| compound | symmetry | case | theory | remark | result |
|---|---|---|---|---|---|
| Y₂AgHgGa₄Al₂ | C222, #21 | - | vdW-DF3-opt2 | - | E_f -0.4 eV per atom |
| LaAuZn₃ | I4mm, #107 | - | DFT (r2SCAN) | doubtful: two programs disagree under PBEsol | lattice constant c 11.06 Å |
| Ta2Si | I4/mcm | -3% biaxial strain in the (001) plane | hybrid DFT (HSE06) | - | density of electronic states g(E) within roughly 0.2 eV on either side of the Fermi level 0.364 states/eV per atom; E_strain 34.77 meV atom⁻¹; mean biaxial stress (tension positive) -12.32 GPa |
| Ba4SeSH4 | Cmmm | - | DFT (PBEsol) | - | ε(0) 14 |